Calculated properties

1. Al3Hf (I4/mmm), free-standing 1.15 nm diameter [100] nanowire, D022 structure, 24 atoms per repeat, as Al18Hf6, 300 K, current along the wire: PBEsol on rescaled r2SCAN geometries (remark: not checked against measurements; partly reconstructed from the ideal cut) ballistic conductance for a Fermi level shift of -0.2 eV 3.67 G₀, ballistic conductance for a Fermi level shift of -0.1 eV 4.17 G₀, ballistic conductance for a Fermi level shift of +0.1 eV 6.61 G₀, ballistic conductance for a Fermi level shift of +0.2 eV 4.28 G₀
2. Si at the Σ11 (332)[1-10] symmetric tilt grain boundary in fcc Cu, one solute atom per 1.20 nm²: PBEsol (remark: only its sign in r2SCAN was checked against measurements) effect of solute on work of separation, per solute atom, Rice-Wang (positive = cohesion-enhancing, negative = embrittling), ground-state solute site on either fracture surface -0.19 eV
3. V_O–N complex near the a-SiO₂/a-InGaZnO₄ interface, d_int = 6.3 Å (in a-InGaZnO₄, from interface #2): HISS (remark: one site in one model; the glass itself may hold the carrier; includes a wider rearrangement of the stack; an unsure charge correction; the same calculation in HSE06 missed its lab check) defect level (+3/+2) above EV of a-InGaZnO₄ 2.75 eV
4. Q³ α-cristobalite SiO₂(101) surface (4.9 SiOH nm⁻²), band of the Zr-O stretch of OH bonded to Zr (the higher in wavenumber of 2 such; one mode per cell) at the reacting site before the step Zr-O-H* + Hf(NMe2)4 → Zr-O-Hf(NMe2)3* + HNMe2 (earlier: ZrCl4 binds at O-H and loses Cl as HCl, then H2O replaces the grafted group's Cl with OH, releasing HCl (three times)), 1.6 nm² surface cell: r2SCAN+rVV10 (remark: less sure, as it couples to atoms that were held) band composition (share of the assigned motion) 72 %
5. oxygen interstitial close to the amorphous HfO₂/amorphous SiO₂ interface, site in a-HfO₂ at 3.4 Å from interface no. 2, bound to 2 O in the +2 state and to 4 Hf in the -2 state: HISS (remark: one site in one model; not converged with the cell's size; its depth differs with its charge; the same calculation in HSE06 missed its lab check) effective correlation energy U_eff at charge state +1 -1.24 eV
6. molybdenum (100) (clean starting surface, added sulfur coverage 5.1 nm⁻²), recoil ejection of S from the surface, outermost surface S, 5-fold coordinated to Mo, kicked straight out along the normal, lateral cell area 0.79 nm², 0 K: r2SCAN+rVV10 on r2SCAN geometries (remark: the same calculation in r2SCAN missed its lab check on differences between elements' cohesive energies) energy required to fully detach neutral S without re-optimisation of any atomic positions 7.13 eV
7. rearranged form of amorphous Al2O3 with OH, then modified (added HCl: 7.2 per nm²), recoil ejection of HCl from the surface, kick along the outward normal to the group HCl as a whole, which has no covalent bonds to the surface and whose Cl is outermost, 1.11 nm² cell at 0 K, one trajectory after a recoil of 0.3336 eV: r2SCAN molecular dynamics (remark: may be off, as the trajectory didn't conserve energy well; a learned potential made the glass) vertical displacement of HCl at 40.3 fs 0.52 angstrom, vertical displacement of HCl at 83.8 fs 1.01 angstrom, vertical displacement of HCl at 134.8 fs 1.5 angstrom, vertical displacement of HCl at 191.8 fs 2 angstrom, vertical displacement of HCl at 254.8 fs 2.5 angstrom
8. beta-Ga₂O₃ (No. 12), Mn substituting for Ga, charge -1, spin 5/2, on the Ga site with 6 O at a mean 2.00 Å, about Cs symmetry, nucleus: Ga with 4 O at 1.80 to 1.87 Å, 3.37 Å from the atom with the most spin, mean of 2 alike: r2SCAN on HSE06 geometries nuclear quadrupole coupling constant (NQCC) of gallium-69 20.3 MHz, Voronoi spin population of the atom 0.007 electrons
9. one Se atom on free-standing graphene with a divacancy rebuilt as three pentagons and three heptagons, at the transition state for passing through: r2SCAN+rVV10 (remark: bonds of the sheet break open) vertical distance from the central plane of the sheet 0.03 angstrom, AIM atomic charge q(Se) 0.94 e, Se magnetic moment integrated in the PAW sphere 0.00 μB, nearest-neighbour Se(guest)–C(sheet) separation 1.87 angstrom, maximum atomic displacement in the sheet 1.06 angstrom, magnetic moment from the integrated net spin density 0.00 μB
10. p(2×2) asymmetric-dimer reconstruction of clean Ge(100), surface Ge atom (bonded to 3 Ge, and to C of the adsorbate; 0.4 Å below the adsorbate-free surface's top heavy atom) beside the adsorbed product of the step AlMe2(OiPr) → AlMe(OiPr)* + Me*, adsorbed at an areal density of 0.78/nm²: r2SCAN+rVV10 (remark: the product may have lower forms) smallest bonded Ge–Ge distance 2.45 angstrom, maximum bond distance r_max(Ge–Ge) 2.51 angstrom, d(Ge–C_ads) 1.97 angstrom
11. CoSi (No. 198), P at a vacancy trap on the Co sublattice, P with 6 Co and 4 Si neighbors, one Si leaving its site to form the antisite Si_Co, incl. vacancy formation, μ_P from PH₃ consumed and H₂ released, μ_Co from pure Co: PBEsol on rescaled r2SCAN geometries (remark: not checked against measurements) solution energy without ZPE correction 3.52 eV, energy of solution corrected for zero-point vibrations using r2SCAN frequencies 3.35 eV
12. anatase TiO2 (I41/amd), He migration by the interstitial mechanism, path: the lowest for long-range travel, charge 0: HSE06 (remark: not checked against measurements) lowest principal value of the elastic dipole difference, saddle point minus orientation-averaged ground state (positive = expansive) -1.5 eV, intermediate principal value of the saddle-point elastic dipole tensor relative to the orientation-averaged ground state (positive = expansive) 2.3 eV, largest principal value of the saddle-point elastic dipole tensor relative to the orientationally averaged ground-state dipole tensor (positive for lattice expansion) 2.6 eV
13. H-passivated diamond(110), reaction SiH3(g) + H* → SiH4(g) (abstraction by a radical) at a surface C atom, 1.07 nm² supercell: r2SCAN+rVV10 transition-state Bader charge of the reacting C atom -0.08 e, transition-state Bader charge of the reacting H atom -0.39 e, transition-state Bader charge of the reacting Si atom 2.44 e
14. gaseous Hf(NHMe)(NMe2)3⁻, doublet, anion of: tris(dimethylamido)(methylamido)hafnium: ωB97X-D3(BJ) (remark: the ion is at best metastable) lowest Hirshfeld group spin population among the N(CH3)2 ligands 0.03, max. Hirshfeld spin on one NMe2 ligand 0.12
15. clean Ag(111) single-crystal surface, ordered monolayer of the phosphonic acid C12H11O3P (R-PO(OH)2 → RPO3H* + ½ H2, R = biphenyl-4-yl), 2-molecule cell, 3.97 molecules/nm²: optB88-vdW on rev-vdW-DF2 geometries (remark: not checked against measurements; noisy by about 0.05 eV) WF of the uncoated surface 4.81 eV
16. TiO₂:Er,Ta (rutile, 1 Er_Ti + 1 Ta_Ti in 16 f.u.), most stable configuration found, fully relaxed cell, monoclinic Cm, parent rutile axes with a ≤ b, monodomain, constant strain, T = 0 K: PBEsol (remark: the same calculation in r2SCAN+rVV10 missed its lab check; the rutile cell can't hold a distortion that may lower it; functionals disagree on how polar it is; undoped rutile TiO2 comes out much too soft) directionally averaged static relative permittivity εr 263, static dielectric constant along a 290, static dielectric constant along b 290, static relative permittivity along the c axis 209
17. cubic In₂O₃, Tc substituting for In, charge +3, spin 1/2, on the In site with 6 O at a mean 2.19 Å, about C2 symmetry, nucleus: O with 4 In at 2.12 to 2.24 Å, 4.2 Å from the atom with the most spin, mean of 2 alike: PBEsol on HSE06 geometries a_iso(¹⁷O) -5.28 MHz, A_dip(¹⁷O) (A∥ = A_iso + 2A_dip) -1.94 MHz, e²qQ/h for ¹⁷O -1.26 MHz, Voronoi spin population of the atom 0.011 electrons
18. amorphous InGaO_x (In/Ga = 1/2), Ga atom (bonded to 5 O; 3.60 Å from the defect) at an O vacancy (charge +2; the missing O was bonded to 2 In and 1 Ga; nearest metals In at 1.6 Å, Ga at 2.6 Å, In at 2.6 Å, Ga at 3.1 Å and Ga at 3.6 Å): HSE06 on r2SCAN geometries (remark: such values missed their lab check; a learned potential made the glass; includes a lasting rearrangement of the glass) C_Q(⁷¹Ga) -12.0 MHz
19. PtAl₂ (No. 225), vacancy-mediated migration of Na, substitutional on the Al site, paired with V_Al: r2SCAN (remark: not checked against measurements) solute–vacancy binding enthalpy at 0 K (positive when the pair is bound) 0.33 eV
20. ordered Hf₀.₅Zr₀.₅O₂ (No. 7), pair made of Al substituting for Zr and Ta substituting for Hf, polar orthorhombic phase, Hf and Zr in alternate (001) planes, charge -1, spin 1/2, about C1 symmetry, nucleus: Hf with 7 O at 2.04 to 2.25 Å, 3.49 Å from the atom with the most spin: DD-PBE0 on HSE06 geometries Voronoi spin population of the atom 0.003 electrons
21. hydrogenated amorphous silicon carbide (SiC:H) with 42% H (modelled as Si40C44H60), reaction Si-C + HBr → Si-Br + H-C of one molecule with one Si-C bond, at one 1.89 Å bond picked for a low product, with the attacked Si bonded to 4 C, and the leaving C to 1 H and 3 Si at angles of 84°, 113° and 116° to the bond, at the transition state: r2SCAN+rVV10 (remark: the glass is a bond-switching model) imaginary vibrational frequency with the remaining glass atoms frozen 689 cm-1, Si–C distance for the scissile bond (attacked to departing atom) 2.14 angstrom, separation between the Si under attack and the incoming molecule's Br 3.19 angstrom, Br–H distance (Br from the molecule, H the transferred atom) 1.82 angstrom, distance between the leaving C and the transferred H 1.37 angstrom
22. Ni₂Al₃ (No. 164), vacancy-mediated migration of Mn, Al sublattice, paired with V_Al, rich limits at the elemental references or the onset of spontaneous vacancy formation, other compounds not considered: RPBE on r2SCAN geometries (remark: the same calculation in r2SCAN missed its lab check; an upper bound; diffusion in real samples may be far faster) Ea for diffusion, equilibrium cv, Ni-rich 2.40 eV, Ea for diffusion, equilibrium cv, Al-rich 3.39 eV
23. CuBe (No. 221), tensile axis ∥ [110], all other σij = 0: r2SCAN (remark: past the first instability in r2SCAN) strain energy at 22.5% tensile strain 255.5 meV atom⁻¹, strain energy at 25% tensile strain 299.2 meV atom⁻¹
24. hydroxylated MgO(111), bridging OH density 13.1/nm², band of the O-H stretch of weakly hydrogen-bonded OH bonded to three Mg (2 modes per cell) at the reacting site after the step O-H* + Hf(NMe2)4 → O-Hf(NMe2)3* + HNMe2, 0.9 nm² surface cell: r2SCAN+rVV10 (remark: the product may have lower forms) average length of the stretching bonds 0.955 angstrom, longitudinal Cartesian force constant between the bonded atoms 51.9 eV/Å², hydrogen-to-carbon distance in the hydrogen bond 2.37 angstrom
25. bilayer of GaSe-type GaInS2 (S-In-Ga-S from the bottom) on GaSe-type GaInS2 (S-Ga-In-S from the bottom) in AbbA AccA stacking, bottom-up stacking notation, uppercase anions: rev-vdW-DF2 (remark: not checked against measurements) total energy relative to AbbA BaaB stacking 68.50 meV per unit cell, distance from the top atomic plane of the lower layer to the bottom atomic plane of the upper layer 3.626 angstrom
26. a-InGaZnO (In:Ga:Zn = 3:2:1), O atom (bonded to 1 In, 1 Ga and 1 Zn; 3.66 Å from the defect) at an O vacancy holding one H (charge -1; as H on metal; the missing O was bonded to 3 In; nearest metals In at 1.9 Å, In at 2.0 Å, In at 2.4 Å, In at 3.0 Å and Ga at 3.5 Å): LAK on r2SCAN geometries (remark: such values missed their lab check; a learned potential made the glass; metals trap two of the electrons, and in HSE06 such forms are almost never as stable as charge +1) ¹⁷O quadrupolar coupling constant C_Q 5.55 MHz
27. near-interface V_Si at SiO₂/relaxed Si₀.₂₅Ge₀.₇₅(001), 0.2 Å into the amorphous SiO2 from interface 1, at a site bonded to 2 O + 2 Si, Fermi level at the VBM of Si0.25Ge0.75, against Si: HSE06 (remark: one site in one model; the defect moves or rebonds away from this site; includes a wider rearrangement of the stack; not checked against measurements) formation energy (q = -1) 2.74 eV
28. amorphous InGaO_x (In/Ga = 2/1), Ga atom (bonded to 4 O at 1.82 to 1.95 Å), non-defective cell, melt-quench realization 5: r2SCAN with semicore states (remark: such values missed their lab check; a learned potential made the glass) C_Q(⁷¹Ga) 24.6 MHz
29. β-Si₃N₄(0001) functionalized with OH at 6.0/nm² and NH at 6.0/nm², band of the bend of NH bonded to two Si (the higher in wavenumber of 2 such; 2 modes per cell) at the reacting site before the step O-H* + HfCl4 → O-HfCl3* + HCl, 1.5 nm² surface cell: PBEsol (remark: such values missed their lab check in r2SCAN+rVV10) harmonic vibrational frequency (intensity-weighted average) 1166 cm-1
30. α-quartz GeO₂, Se substituting for O: DD-RSH-CAM (remark: this charge state isn't settled) distance between Se and its nearest neighbor Ge in the +1 charge state 2.34 angstrom, magnitude of the Se displacement from its lattice site for defect charge +1 0.70 angstrom, distance between Se and its nearest neighbor Ge in the 0 charge state 2.24 angstrom, magnitude of the Se displacement from its lattice site for defect charge 0 0.73 angstrom
31. the aqueous conversion of [Ce(C2H5O7P2)(H2O)6] (dodecahedral, doublet, ligand bound by 2 phosphoryl O, protonated at alcohol O and phosphoryl O) to [Ce(C2H5O7P2)(H2O)7] (capped square antiprismatic, doublet, ligand bound by 2 phosphoryl O, protonated at alcohol O and phosphoryl O), balanced by liquid water; ligand, in any protonation state: 1-hydroxyethane-1,1-diphosphonate: r2SCAN-D4/SMD//B3LYP-D4 with no outer waters (remark: not checked against measurements; Ce's f orbital was held fixed, which can move it by several kJ/mol) ΔG°(25 °C) 14.9 kJ/mol
32. rutile SnO₂ (No. 136), Hg substituting for Sn, charge +1, spin 1/2, about C2h symmetry, nucleus: O with 1 Hg at 2.05 Å and 2 Sn at 2.09 to 2.13 Å, 2.65 Å from the atom with the most spin, mean of 2 alike: HSE06 (remark: the sign means little, as η is near 1) e²qQ/h for ¹⁷O -11.0 MHz, η_EFG 0.93